Calculated properties

formula	symmetry	system	theory	remark	result
Ti₄C₃O	R3̄m, #166	-	DFT-r2SCAN	-	temperature coefficient of resistivity at room temperature 0.46 % per K; ρ(77 K) 2.3 μΩ·cm; 8 nm wire resistivity at room temperature along the best of three axes 46 μΩ·cm; current-weighted MFP at room temperature 4.9 nm; τ_Drude (300 K) 8.9 fs; electronic thermal conductivity κ_e at room temperature estimated using the Wiedemann-Franz law 19 W m-1 K-1
MoO₃-II	P2₁/m, #11	600 K	r2SCAN+rVV10	-	cubic anharmonic force as a percentage of the harmonic force at classical thermal displacements 20; % of heat-carrying phonon scattering from 4ph processes 18; Wigner coherence term as a percentage of total κ_L 9
Ho(SeO₃)F	P2₁/c, #14	600 K	DFT-r2SCAN	-	a-axis lattice thermal conductivity of a single 100 nm grain 1.7 W m-1 K-1; intragranular κ_lat along the b axis (grain size 100 nm) 1.4 W m-1 K-1; lattice thermal conductivity κ_L of an individual 100 nm crystallite along the c axis 1.4 W m-1 K-1
B2 TiRu	Pm-3m	holes	r2SCAN+SOC	The undoped crystal's own electrons and holes change the coefficient by 10 μV/K or more up to 10²¹ per cm³ at 300 K, up to 10²¹ at 600 K and up to 10²¹ at 900 K, and the second set's often at heavier doping and lower temperature too. Those values hang on the overlap, and on giving electrons and holes the same relaxation time. HSE06 gives these bands no gap	thermopower at room temperature for a doping level of 1e+18 cm⁻³ 3 μV/K; thermopower at room temperature for a doping level of 1e+19 cm⁻³ 3 μV/K; thermopower at room temperature for a doping level of 1e+20 cm⁻³ 3 μV/K; thermopower at room temperature for a doping level of 1e+21 cm⁻³ 3 μV/K